{"formula": "non-crystalline Ga-Zn oxide of metal composition Ga:Zn = 1:1", "case": "O atom (of a hydroxyl; neighbours Ga at 1.85 Å (which has 4 O), Zn at 1.97 Å (4 O); H at 0.984 Å; 0.98 Å from the defect) at interstitial H (charge +1; as a hydroxyl; nearest metals Ga at 2.4 Å, Zn at 2.5 Å, Ga at 2.6 Å, Zn at 3.1 Å and Zn at 3.1 Å), spectral broadening 1 eV, measured ZnO peak used as the energy calibration standard", "xc": "r2SCAN with half a core hole", "remark": "not checked against measurements; a learned potential made the glass; includes a lasting rearrangement of the glass", "X-ray absorption cross section at the single peak of the oxygen K edge [Mb]": 1.49}
{"formula": "the reactant complex of the gas-phase abstraction Ir(Me-amd)(CO)2 + NH2 → Ir(CH3NC(CH3)NCH2)(CO)2 + NH3", "case": "doublet; Me-amd: N,N'-dimethylacetamidinate", "xc": "r2SCAN-D4//ωB97X-D3(BJ)", "remark": "not checked against measurements", "ΔH_298 with respect to the isolated reactants [kJ mol⁻¹]": -52.0}